Calculated properties

Crystal  Space group  System  Theory  Result
Ir2RhGa6  P-3m1  Si substituting for Ga (next to 4 Ir), 1 in 24  r2SCAN+SOC  electronic density of states near the Fermi level (within about 0.4 eV) 0.408 states/eV per atom
Sr3Ag2  R-3  Ba substituting for Sr (14-fold site), 11.1% Ba  HSE  electronic density of states near the Fermi level (within about 0.4 eV) 0.662 states/eV per atom
AlFeMn  No. 129  -  PBEsol+SOC  electronic density of states near the Fermi level (within about 0.4 eV) 1.028 states/eV per atom; largest atomic spin magnetic moment 1.754 μ_B; largest orbital moment magnitude on any atom 0.034 μ_B
InPdPtY  No. 186  -  vdW-DF3-opt1  electronic density of states near the Fermi level (within about 0.4 eV) 0.532 states/eV per atom
Pd4La3Ge4  No. 12  Si-on-Ge substitution (5-fold site), 1 in 12  r2SCAN+SOC  electronic density of states near the Fermi level (within about 0.4 eV) 0.611 states/eV per atom
Ge7Si4C3  No. 160  neutral vacancy on the Si sublattice (site 2 of 4), 42-atom cell  GGA-PBEsol  electronic density of states near the Fermi level (within about 0.4 eV) 0.155 states/eV per atom
In4BaGe2  No. 136  As-on-Ge substitution, 1 in 8  HSE12  electronic density of states near the Fermi level (within about 0.4 eV) 0.383 states/eV per atom
Al2RhZr6  No. 189  -  HSE  electronic density of states near the Fermi level (within about 0.4 eV) 0.794 states/eV per atom
WZrSi  No. 62  -  MGGAC  electronic density of states near the Fermi level (within about 0.4 eV) 0.379 states/eV per atom
L12 Ni3Ge  -  Cu-on-Ge substitution, 1 in 8  GGA-PBEsol  electronic density of states near the Fermi level (within about 0.4 eV) 0.949 states/eV per atom; spin polarisation of the electronic states near the Fermi level -8.56 %; total spin moment m_s of the cell 1.784 μ_B; largest atomic spin magnetic moment 0.088 μ_B
ordered Hf2Sn0.5Ge0.5  No. 124  -  GGA-PBEsol  electronic density of states near the Fermi level (within about 0.4 eV) 0.485 states/eV per atom; Voigt–Reuss–Hill shear modulus 79.92 GPa; VRH Young's modulus 199.5 GPa; elastic tensor component C11 216.6 GPa; elastic tensor component C12 91.07 GPa; elastic tensor component C13 82.32 GPa
In8Ag4Sr  No. 12  neutral interstitial H atom, 26-atom cell  optB88-vdW  electronic density of states near the Fermi level (within about 0.4 eV) 0.323 states/eV per atom